Computed values

According to r2SCAN+rVV10, C16H14CoN4O2S2 in P-1 has an electron density of states mass of 7.0 m_e, an effective density of conduction states at 300 K of 4.6e+20 per cm³, a distance to the next conduction band of its spin of 0.12 eV, a hole mass of 3.1 m_e, a hole density of states mass of 7.1 m_e and an effective density of valence states at 300 K of 4.8e+20 per cm³. According to r²SCAN, NaLa(NH2)4 in Cc has an electron density of states mass of 0.49 m_e, an effective density of conduction states at 300 K of 8.5e+18 per cm³, a distance to the next conduction band of 1.18 eV, a hole mass of 6.5 m_e, a hole density of states mass of 7.8 m_e and an effective density of valence states at 300 K of 5.5e+20 per cm³.